Calculations on AgCu₄ (110) [P4/mmm] (7.6 Å film) with r2SCAN+SOC (remark: doubtful: it includes the strain energy of another functional's geometry) yield a surface energy σ of 1.48 J m⁻².
Calculations on a V_U⁰ center in rhombohedral UCaO₄ (24-atom cell) with TASK (remark: doubtful) yield a calculated maximum gap around the Fermi energy of 0.809 eV.
With r2SCAN+D3(BJ)-ATM, we obtain for a Va_V⁰ center in V₂Te₃ [R3̄c] (30-atom cell, Te-rich) a ΔEf of 0.71 eV.
Calculations on AcGaF₆ [R3̄m] with r2SCAN+D4 yield a formation enthalpy of -3.77 eV atom⁻¹.
Calculations on a (100) film of HfZrTa2Si2 (about 8 Å thick) with r²SCAN yield a WF of 4.16 eV.
Calculations on YZn2Ga [P63/mmc] with PBEsol yield a lowest optical phonon frequency at Γ (imaginary shown as negative) of 85.05 cm^-1.
With LDA, we obtain for ordered K₀.₅Li₀.₅CuBr₂ (001) [I222] (4.2 Å film) a calculated lowest direct bandgap of 2.532 eV.
With MACE-MPA-0 (machine-learned potential), we obtain for Cs₂K₂Ta₃BiO₁₂ [Fmmm] a K0 of 116 GPa.